[r2SCAN-L] H4 O1 Y2 in R-3m, no. 166: effective mass of electrons = 1.00 m_0
[r2SCAN meta-GGA] Br6 Hg1 Rb1 Sc1 in P312, no. 149: effective mass of electrons = 0.78 m_0
[DFT (PBEsol)] Li2 Se3 Sn1 in Imm2, no. 44: effective mass of electrons = 0.23 m_0
[HSE06 hybrid DFT] Se1 Sn6 Te5 in C2/m, no. 12 (remark: doubtful: the gap is so narrow that the bands may be inverted): effective mass of electrons = 0.11 m_0
[r2SCAN meta-GGA] Mg6 O8 Ti1 in Fm-3m, no. 225 (remark: doubtful): effective mass of electrons = 3.06 m_0
[TASK] B1 Ga4 In1 P6 in P3m1, no. 156: effective mass of electrons = 0.20 m_0
[MS0] KN3 in P4/mmm: effective mass of electrons = 0.73 m_0
[r2SCAN+D3(BJ)-ATM] Ge2SSe3 in C2: effective mass of electrons = 0.65 m_0